At the rev-vdW-DF2 level, the surface reaction HCOOH(ads) → HCOO(ads) + H(ads) on Ir(111) precovered with 1.2 ethylcyclopentadienyl groups per nm² (periodic surface cell of 1.61 square nanometres) (remark: this method missed its lab check on clean surfaces' barriers; the clean surface's cell may differ in width) shows an energy of the transition state less that on the clean surface, both relative to the gas of -0.12 eV.